DFT results

DFT-r2SCAN run on Mg-Mn-Rh-Cu compound MgMnRhCu (I-4m2) finished: ε″ (interband, 3 eV) = 12, ε″ (interband, 5 eV) = 6.9
DFT-r2SCAN run on Ce-Ni-Al compound CeNi₄Al (Cmmm) finished: ε″ (interband, 3 eV) = 12, ε″ (interband, 5 eV) = 6.4
DFT-r2SCAN run on Ba3In2Sn7 (R-3m) finished: ε″ (interband, 3 eV) = 11, ε″ (interband, 5 eV) = 3.8
DFT-r2SCAN run on Ti₃TaC₂N₂ (R-3m) finished: ε″ (interband, 0.5 eV) = 23, ε″ (interband, 0.75 eV) = 15, ε″ (interband, 1 eV) = 11, ε″ (interband, 1.25 eV) = 5.9, ε″ (interband, 1.5 eV) = 4.0, ε″ (interband, 2 eV) = 5.0